DFT results

Crystal, Case, Theory, Remark, Result
O(2×1)/W(110) with threefold-hollow adsorption at θ_O = 0.5, "C atom (in C2H5; bonded to 2 H and C, and to 2 W of the surface) of the adsorbed product of the step ZnEt2 → ZnEt* + Et*, coverage 0.88 per nm²", r2SCAN ΔSCF on r2SCAN+rVV10 geometries, not checked against measurements; the product may have lower forms, "core-level C 1s binding-energy shift (relative to C bonded to 3 H and C in gaseous ZnEt2, after adding the adsorbate-free surface's work function) -1.60 eV; initial-state part of the C 1s shift (relative to C bonded to 3 H and C in gaseous ZnEt2, after adding the adsorbate-free surface's work function) 1.70 eV; final-state (screening) part of the C 1s shift (relative to C bonded to 3 H and C in gaseous ZnEt2, after adding the adsorbate-free surface's work function) -3.30 eV"
0.25 ML O(hcp)/Ru(0001)-(2×2), "C atom (in C13H17HfO; bonded to 3 H and O) of reacted Hf(MeCp)2Me(OMe) (split into C13H17HfO (on O) and CH3 (on Ru)), coverage 0.57 per nm²", RPBE ΔSCF on r2SCAN+rVV10 geometries, not checked against measurements; other products may be lower, "core-level C 1s binding-energy shift (relative to C bonded to 3 H and O in gaseous Hf(MeCp)2Me(OMe), after adding the adsorbate-free surface's work function) -0.61 eV"